Simulation summary

rhombohedral PtSe2 (platinum selenide) in #166
functional: HSE06+SOC
thermopower S (undoped, T = 600 K): -326 μV/K
thermopower S (undoped, T = 900 K): -247 μV/K

monoclinic Ba7MnFe6F34 (barium manganese iron fluoride) in #12
functional: r2SCAN+U
E_f: -3.39 eV per atom